## low-density amorphous structure of InGaZnO₄ at 4.75 grams per cubic centimetre, In atom (with a share of the trapped electrons; neighbours O at 2.10, 2.23, 2.31, 2.43 and 2.45 Å; nearest metal In at 2.81 Å; 2.02 Å from the defect) at an O vacancy (charge 0; the missing O was bonded to 3 In and 1 Ga; nearest metals In at 2.0 Å, Ga at 2.0 Å, In at 2.2 Å, In at 2.5 Å and Zn at 3.5 Å)
LAK on r²SCAN geometries results
remark: such values missed their lab check, which had only other elements; a learned potential made the glass
quadrupole coupling C_Q of ¹¹⁵In: -342 MHz
field-gradient asymmetry η: 0.20